* 4H-silicon carbide (P6₃mc, No. 186), complex formed by a Mg atom occupying a Si lattice site and a Ga atom occupying a Si lattice site, 4H polytype, charge -1, spin 1, on the hexagonal site of Si and the quasi-cubic site of Si, about C1 symmetry, nucleus: C with 3 Si at 1.85 to 1.87 Å and 1 Mg at 2.16 Å, 3.53 Å from the atom with the most spin: r2SCAN on HSE06 geometries (remark: the ground state is unsure) spin-up minus spin-down electron count in the atom's Voronoi cell 0.468 electrons